DFT results

Formula	Space group	Case	Method	Calculated band gap [eV]	lab value
YRh2Zn3	No. 191	-	PBEsol	0.00	-
Li2AlIrO4	No. 10	under biaxial strain of -1% in the (100) plane	HSE06	3.24	-
Ti2NbTa3N6	No. 146	-	r²SCAN+SOC	0.00	-
V5Cr	No. 65	-	LDA	0.00	-
In2Ga2BN5	No. 119	-	LAK	1.40	-
ScAlN2	No. 156	uniaxially strained by -2.25% along [11-20]	rev-vdW-DF2	3.03	-
SrZnBiH	No. 156	-	DD-PBE0	0.77	-
SnGeO4	No. 47	uniaxial [100] strain of +4.5%, laterally clamped	r²SCAN+rVV10	0.90	-
RbCrSe2	No. 160	-	HSE06	1.49	-
LaScNi2Al4	No. 38	-	HISS+SOC	0.00	-
Hf3ScN	No. 63	-	HSE12	0.00	-
Co2SbAsS2	No. 4	uniaxially strained by +1% along [001]	r²SCAN+rVV10	0.75	-
Ru6Ge2Si	No. 174	fixed Pd6Ge2Si cell	SOGGA	0.00	-
SiGe	Iba2	-	HSE06	0.00	Si0.5Ge0.5 (alloy, amorphous): optical gap 1.43 eV (film, hydrogenated a-Si,Ge:H, about 50 at.% Ge, magnetron sputtered, Tauc plot)
AgCuHfSe3	No. 63	-	HSE03	0.81	-
AlB2-type ZrB2	P6/mmm	-0.5% biaxial strain in the (10-10) plane	r2SCAN	0.00	-
RbCdYBr5Cl	No. 1	uniaxially strained by +1% along [001]	r2SCAN	3.99	-
Zr3C	No. 71	fixed Ti3C cell	SCAN+rVV10	0.00	-
SmNi2P2	No. 69	+3% biaxial strain in (001), no Poisson relaxation	HSE06	0.00	-
InGaO3	No. 161	under biaxial strain of -0.75% in the (0001) plane	PBE0	4.23	unstrained InGaO3 (β-Ga2O3 type, C2/m): band gap 3.3 eV (approximate)
SrPbHf2O6	No. 44	uniaxially strained by +1% along [001]	r²SCANh	4.66	-
La2AgC	R-3m	-	r2SCAN	0.00	-
Ca2Pd3	Immm	-	HSE12s	0.00	-
In2Al3As3P2	Imm2	at 4 GPa	HSE06	1.85	-